We ran r2SCANh on beryllium phosphide [Cmmm, No. 65] and found that its calculated electronic band gap is 1.3 eV.
We ran r²SCAN on ZnAlNOF$_{6}$(011) [Pnma, No. 62] and found that its E$_{surf}$ is 0.5 J/m2.